Crystal, Symmetry, System, Theory, Remark, Result
Mo3VTe8, Pmm2, "Sb substituting for Te (site 2 of 4), 1 in 16", PBEsol+DMFT, -, largest lasting magnetic moment of any d shell in the paramagnetic regime 0.572 μB; largest equal-time local magnetic moment of any d shell 1.994 μB
PbZrF6, Cmme, "(110)-oriented surface, thickness t = 9.3 Å", vdW-DF-C09, -, computed min. direct gap 5.189 eV
YTiNO2, I212121, "neutral Ti vacancy, 40-atom simulation cell", LDA, -, computed largest spacing between adjacent energy levels near the Fermi level 0.914 eV; computed HOMO-LUMO gap 0.225 eV
ordered In0.75Ga0.25Te0.25Se0.75, Pm, -, HSE06+D3(BJ), -, computed band-gap energy 1.21 eV
NbS2F2, P-1, "sheet, 2 layers", HISS, -, ionization potential (IP) 6.54 eV
CsLiTeCl6, P312, "(11-20)-oriented surface, thickness t = 9.9 Å", HSE06, -, computed band-gap energy 2.50 eV
ZrCrTa2C4, C2/m, -, r²SCAN+rVV10, -, magnetic moment per atom 0.30 Bohr magnetons per atom
ZnC, P63/mmc, -, r2SCAN, -, electronic density of states near the Fermi level (within about 0.4 eV) 0.137 states/eV per atom
AuIn2Sn2Sb, R-3m, "(11-20)-oriented surface, thickness t = 10.8 Å", HSE06, doubtful, electronic density of states near the Fermi level (within about 0.2 eV) 0.444 states/eV per atom
LiCl, P42/mnm, "(001) surface, 11.8 Å film", r2SCAN, -, surface energy 0.28 J/m²
Zr2MoAu, P4/mmm, "neutral Mo vacancy, 32-atom cell, from the pure elements", PET-OMAD-S (machine-learned potential), -, E_f 1.45 eV
K2AgAuS2, C2/m, -, r²SCAN+D4, -, mean atomic volume 26.2 A^3/atom